{"compound": "As2 B1 In2 P1", "space_group": "Imm2", "method": "PBEsol", "enthalpy of formation [eV atom⁻¹]": 0.12}
{"compound": "B1 In1 Sb2", "space_group": "P3m1", "method": "r2SCAN", "mean atomic volume [Å³/atom]": 25.1}